First-principles data

Q: What does LC-ωPBE-D3(BJ)/SMD//B3LYP-D4 give for the cleavage of the W–O bond by HF in water for the WO2(OH)-OWO2OH cluster model of WO3 (plus 3 explicit H2O, etchant conc. 1 M, route beginning with attachment of the incoming group to the metal) (remark: this method missed its lab check; includes the metal's uptake of water; the metal may hold too few waters; forms with a further bridge, which can be much lower, were left out)?
A: The Gibbs energy of the product complex relative to the separated reactants (25 °C) is -33.5 kJ/mol.

Task: estimate the ωB97M-V/SMD//B3LYP-D4 result for H2O2-mediated cleavage of the Zr–N bond in aqueous solution (O–O bond preserved, oxidised zirconium nitride surface modelled as a ZrF3-NHZr(OH)3 cluster) (plus 3 explicit H2O, etchant conc. 1 M, route beginning with attachment of the incoming group to the metal) (remark: this method missed its lab check; includes the metal's uptake of water; the metal may hold too few waters; forms with a further bridge, which can be much lower, were left out).
Answer: Gibbs energy of the product complex relative to the separated reactants (25 °C) -239.2 kJ/mol

Q: What does ωB97M-V/C-PCM//B3LYP-D4 give for the cleavage of the Ge-O bond in the Ge model cluster GeH2(GeH3)-OH by aqueous HF (3 additional explicit H₂O, etchant at 1 mol L⁻¹, associative reaction path) (remark: this method missed its lab check)?
A: The Gibbs energy of the product complex relative to the separated reactants (25 °C) is 9.8 kJ/mol.

Task: estimate the ωB97M-V/SMD//B3LYP-D4 result for the breaking of the germanium–germanium bond in Ge(OH)3-GeH3 (a molecular model of germanium) by the OH⁻ anion with the N(CH3)4⁺ cation in water (3 more waters included explicitly, 1 mol dm⁻³ etchant with its components already associated, proceeds associatively) (remark: this method missed its lab check).
Answer: Gibbs energy of the product complex relative to the separated reactants (25 °C) -6.6 kJ/mol